Task: estimate the rev-vdW-DF2 result for a 5-atom Ir cluster on α-cristobalite SiO2(101) with 2.4 OSiMe3 and 2.4 OH per nm² (lowest form found, unreacted with the surface) (remark: the same calculation in r2SCAN+rVV10 missed its lab check; may include a change of the surface itself; an atom lies within the surface; rests on an intact structure that is metastable against reacting with the surface; a cluster reacted with the surface in this method; the flat form isn't level).
Answer: cluster binding energy per atom vs. separated adatoms on the surface (positive = bound) 2.33 eV, energy to remove one atom from the cluster as an isolated adatom 3.02 eV, formation energy per atom with respect to bulk metal 3.41 eV, energy released per atom on forming the adsorbed cluster from free gas-phase atoms (positive if exothermic) 4.30 eV and E_3 + E_2 − E_N (adsorbed clusters, N the total number of atoms) 3.97 eV

Task: estimate the DFT-PBEsol result for the polar Pca2₁ phase of ZrO₂ with 3.12 cat.% Ba and compensating vacancies on 1.56% of O sites (at zero stress, one Zr₃₁BaO₆₃ SQS realization, spatially uniform switching, roles of polar and spacer layers exchanged) (remark: the same calculation in r2SCAN+rVV10 missed its lab check; real films switch at far lower fields).
Answer: forward intrinsic coercive field (maximum-slope estimate from the switching path) 9.2 MV/cm and theoretical intrinsic coercivity from the steepest slope of the polarization-reversal path, backward 7.1 MV/cm

Task: estimate the r2SCAN+rVV10 on r2SCAN geometries result for Na interstitial in a-TeO₂ (E_F = E_CBM − E_g/2) (remark: not checked against measurements; a learned potential made the glass).
Answer: most stable charge state 1 e

Q: What does HSE06 (partly with r2SCAN force constants) + T-matrix and Boltzmann transport give for Zr(C) in 4H-SiC (4H crystal, defect of charge +2, Zr sitting off the k-type C lattice site, carrier-phonon scattering omitted, orientation-averaged) (remark: the same calculation in r2SCAN missed its lab check on dopants that give free carriers; the defect's scattering is probably a little low; from a small supercell, whose images affect the defect strongly)?
A: The defect concentration for a 10% reduction in lattice thermal conductivity at 300 K is 1.4e+18 cm^-3 and the defect concentration for a 50% reduction in lattice thermal conductivity at 300 K is 1.9e+19 cm^-3.

Task: estimate the PBE0-D3(BJ)//ωB97X-D3(BJ) result for the gas-phase dissociative electron attachment e⁻ + LuF3 → LuF2 + F⁻ (remark: not checked against measurements).
Answer: thermodynamic threshold (T = 0 K) 3.04 eV

Task: estimate the r2SCAN with half a core hole result for an O atom (of a hydroxyl; neighbours In at 2.10 Å (which has 5 O), In at 2.10 Å (6 O); H at 0.990 Å; 0.99 Å from the defect) at interstitial H (charge +1; as a hydroxyl; nearest metals Ga at 2.5 Å, In at 2.7 Å, In at 2.7 Å, In at 2.8 Å and Zn at 3.1 Å) in a-InGaZnO₄ (low density, 5.53 g/cc) (convolved with a 1 eV broadening function, energies calibrated on the observed peak of ZnO) (remark: such values missed their lab check; a learned potential made the glass).
Answer: onset energy of the oxygen K-edge NEXAFS spectrum at the 0.25 Mb level 533.01 eV, O K-edge XAS intensity-weighted average energy (IWAE, 528–548 eV) 540.15 eV, energy of the 1st of 2 peaks in the oxygen K-edge X-ray absorption spectrum 534.5 eV and O K-edge photoabsorption peak location (no. 2 of 2) 540.3 eV

Q: What does DFT (r2SCAN) give for nitrogen incorporated in place of oxygen in an amorphous oxide of In, Ga and Zn in the atomic ratio 4:1:1 (in place of an O atom that had three In nearest neighbors at 2.04, 2.09 and 2.12 Å) (remark: a learned potential made the glass; not checked against measurements, and a related check on crystals missed; one site in one model)?
A: The (+/-) transition level above the valence band is 1.08 eV.

Q: What does ωB97M-V//PBE0-D3(BJ) give for the gas-phase reaction Sc(thd)3 → Sc(thd)2 + thd (thd: 2,2,6,6-tetramethyl-3,5-heptanedionato) (remark: not checked against measurements; the functionals disagree widely)?
A: The BDE_298 is 528.3 kJ/mol, the free energy change ΔG for the reaction at 298 K, 1 bar is 461 kJ/mol, the free energy change ΔG for the reaction at 500 K, 1 bar is 411 kJ/mol and the free energy change ΔG for the reaction at 700 K, 1 bar is 362 kJ/mol.

Q: What does r2SCAN+rVV10 give for the etch step F2(g) → F (on a further Si) + F (on its neighbour Si and a further Ge), with the surface's Si-Ge parted (the first reaction of F2 near the Si-Ge dimer bond of (*Ge)(*GeF)(*Si)SiF) on Si0.5Ge0.5(100)-(2×1), with one F on each dimer atom (at a site where one Si atom starts bonded to F at 1.59, Si at 2.36, Ge at 2.39, Ge at 2.47 Å, 1.22 nm² cell) (remark: this method missed its lab check on barriers; another bond may react more easily; one random arrangement of the alloy)?
A: The intrinsic activation energy (relative to the adsorbed reactant) is 0.06 eV, the E_TS − E_separated reactants is -0.19 eV, the E_a,rev is 5.47 eV and the overall activation energy, taken as the largest climb from any state to a later one is 0.06 eV.

Q: What does RPBE//r2SCAN+rVV10 give for the reaction Zr* + 4 F* + Hacac(g) → ZrF3(acac)(g) + HF(g) at the added Zr atom (originally bonded to 6 F) on β-ZrF₄(100) carrying one extra ZrF₄ formula unit (cell area 1.54 nm²) (remark: r2SCAN+rVV10 missed its lab check on which materials etch)?
A: The overall reaction energy per atom removed is -0.10 eV.

Task: estimate the scalar-relativistic r2SCAN result for the Cr + Nb system (two neutral atoms in free space) (in the lowest electronic state located).
Answer: HOMO level at 2 Å separation -4.29 eV

Task: estimate the DFT (r2SCAN) result for the Σ5 (210) twin boundary in B20 CoSi.
Answer: minimum Co–Co separation 2.48 Å, shortest Co-Si contact 2.22 Å and minimum Si–Si separation 2.45 Å